Simulation summary

A C atom (in C10H10Ni; bonded to H and 2 C, and to Si of the surface) of reacted NiCp2 (turned into C11H13Ni (with CH3 from the slab, on Si)) on (101) surface of α-cristobalite SiO<sub>2</sub> bearing 2.4 trimethylsiloxy and 2.4 OH groups per square nanometer (adsorbed at a surface density of 0.61 × 10¹⁴ per cm²) was studied in PBEsol ΔSCF on r2SCAN+rVV10 geometries (remark: its lab check passed, but had no case like this; one of several forms of this termination; other products may be lower), where its BE(C 1s) relative to E<sub>vac</sub> of the surface prior to adsorption (single-line experimental calibration) equals 288.65 eV. Within HSE06 ΔSCF on r2SCAN+rVV10 geometries, a C atom (bonded to H, O and 2 C) of intact adsorbed AlMe2(OiPr) on clean monoclinic HfO<sub>2</sub>(001) surface (adsorbed at a surface density of 0.95 × 10¹⁴ per cm²) (remark: its lab check passed, but had no case like this; the surface is metastable, as it has a lower form; at best metastable, as a reacted form is lower; a bond of the surface opens) is found to have a BE(C 1s) relative to E<sub>vac</sub> of the surface prior to adsorption (single-line experimental calibration) of 292.19 eV.